Computed values

* Re at the Σ5 (210)[001] symmetric tilt grain boundary in bcc Mo, one solute atom per 0.89 nm²: PBEsol (remark: only its sign in r2SCAN was checked against measurements) Rice-Wang strengthening energy per solute atom (positive = strengthening, negative = embrittling), solute in its most stable site on either fracture surface 0.19 eV
* α-cristobalite SiO2(101) with 4.9 single silanols per nm², reaction O-H* + SiMe3(OEt) → O-SiMe3* + EtOH (first ligand exchange), 1.63 nm² cell: r²SCAN+rVV10 d(Si-O) of the new bond, product 1.67 Å
* amorphous InGaZnO4 of low density (5.24 g/cm³), O atom (bonded to 2 In and 1 Ga; 3.57 Å from the defect) at interstitial H (charge +1; as a hydroxyl; nearest metals In at 2.6 Å, In at 2.7 Å, Ga at 3.0 Å, Ga at 3.1 Å and Zn at 3.1 Å): r2SCAN (remark: not checked against measurements; a learned potential made the glass; without the cell's charged background, about 0.2 eV higher per unit of positive charge; with the core hole its sign may differ) initial-state O 1s core-level shift (CLS) from the mean O binding energy in the defect-free film 0.47 eV, initial-state O 1s core-level shift (CLS) from the same atom's binding energy in the pristine structure 0.13 eV
* a-InGaZnO (In:Ga:Zn = 3:2:1) with one O atom replaced by N, at an O site originally bonded to Ga at 1.85 Å, Ga at 1.97 Å, In at 2.25 Å, In at 2.63 Å, Fermi level at the conduction band minimum, against ½N2 and ½O2: HSE06 (remark: a learned potential made the glass; not checked against measurements, and a related check on crystals missed; one site in one model; includes a lasting rearrangement of the glass) defect formation energy, q = -1 3.29 eV
* rutile tin dioxide in No. 136, Si(Sn) center, charge 0, atom: O with 1 Si at 1.88 Å and 2 Sn at 2.11 Å, 1.9 Å from the defect: r²SCAN ΔSCF (remark: such values missed their lab check) O 1s core-level shift relative to the perfect crystal -0.12 eV, initial-state term of ΔE_B(O 1s) (defective minus perfect crystal) -0.13 eV, final-state contribution to the O 1s core-level shift relative to the perfect crystal 0.01 eV
* gold in No. 225, tantalum on the gold sublattice at the γ_us configuration for (111) slip by 1/6[112̄]: r2SCAN (remark: not checked against measurements) E_seg at the site nearest the fault plane, negative for binding 0.123 eV, E_seg at the most stable site near the fault, negative for binding 0.011 eV, change in fault energy per 1% of sites, estimated for a dilute random solid solution 6.8 mJ/m²
* gaseous NiCl2(C2H4), name: dichloro(ethylene)nickel: B2GP-PLYP-D3(BJ)//ωB97X-D3(BJ) (remark: the singlet is spin-contaminated, so the true gap may differ much) ΔE_elec(singlet − triplet) 0.55 eV
* tungsten in No. 229, Os(W) center: r2SCAN ΔV_rel, 216-site supercell -1.7 Å3, nearest defect atom–W distance 2.75 Å, Bader charge on the Os point-defect atom -1.15 e